We ran PBEsol (partly with r2SCAN force constants) + T-matrix and Boltzmann transport on interstitial Fe in C (Fd-3m) (charge +2, no free-carrier scattering, 1e20 defects/cm³, 300 K, relaxation-time approximation) (remark: the same calculation in r2SCAN missed its lab check on dopants that give free carriers; from a small supercell, whose images affect the defect strongly) and found that its phonon frequency (below which 50% of the heat is carried) is 3.5 THz and its phonon mean free path (below which 50% of the heat is carried) is 1200 nm.
When polar orthorhombic Hf0.75Zr0.25O2 (space group 29) with cation-site Al at 6.25% and compensating O vacancies on 1.56% of the O sublattice (0 GPa, one Hf23Zr7Al2O63 quasirandom supercell, lowest of the unconstrained ferroelectric switching paths found, 32 formula units) is calculated with HSE06 on r2SCAN+rVV10 geometries (remark: not checked against measurements), the switching barrier is 29.0 meV per formula unit.
We ran DFT (r2SCAN) on Sr on Zr's site next to Ti on Zr's site in monoclinic ZrO2 (P21/c) (in its lowest form at each charge) (remark: the pair may not be bound; the supercell may bias an open shell's anisotropy; not checked against measurements) and found that its lowest principal value of the elastic dipole (positive if it expands the crystal) (charge -3, Fermi level at the valence band top) is 9.9 eV, its middle principal value of the elastic dipole (positive if it expands the crystal) (charge -3, Fermi level at the valence band top) is 11.7 eV and its highest principal value of the elastic dipole (positive if it expands the crystal) (charge -3, Fermi level at the valence band top) is 28.9 eV.
We ran rev-vdW-DF2 on the band of the Ir-O stretch of O bonded to Ir and Mo (mixed with the Mo-Cl stretch of Cl bonded to Ir and Mo; one mode per cell) at the reacting site after the step MoO2Cl2 → MoOCl2* + O* on bare (111)-oriented Ir (1.0 nm² supercell) (remark: the product may have lower forms) and found that its mean length of the stretching bonds is 2.181 Å.